Simulation summary

ordered In₀.₃₇₅Ga₀.₆₂₅P (space group P3m1) was studied in PBE, where its mean atomic volume equals 23 A^3/atom. strontium metavanadate (space group Fm-3m) was studied in r2SCAN (remark: doubtful: the gap is so narrow that the bands may be inverted), where its harmonic mean of the directional hole effective masses equals 1.125 m_e.